Compound; Symmetry; System; Functional; Remark; Isotropic ¹⁷O HFCC [MHz]; Anisotropic ¹⁷O hyperfine coupling constant b (A∥ = a + 2b) [MHz]; ¹⁷O quadrupolar coupling constant CQ [MHz]; Asymmetry parameter of the electric-field-gradient (EFG) tensor; Local spin population from Voronoi analysis [electrons]; s-orbital spin population in the atom's PAW sphere [electrons]
ordered Hf₀.₅Zr₀.₅O₂; #7; Mg-Y pair (Mg_Hf–Y_Hf), polar orthorhombic phase, Hf and Zr in alternate (001) planes, charge 0, spin 1/2, about C1 symmetry, nucleus: O with 2 Zr at 2.09 to 2.10 Å, 1 O at 2.17 Å and 1 Hf at 2.63 Å, with the most spin; DFT-HSE06; a lower, rearranged state exists; -46.3; -97.0; -9.94; 0.19; 0.614; 0.010